Computed values

[SevenNet-0 (machine-learned potential)] GaInZn4Au2La2 [C222, No. 21] (remark: doubtful: the cell and its end members may not have kept one structure): excess enthalpy over a mechanical mixture of I-4m2 LaAuZn2In and I-4m2 LaAuZn2Ga = 0.324 meV/atom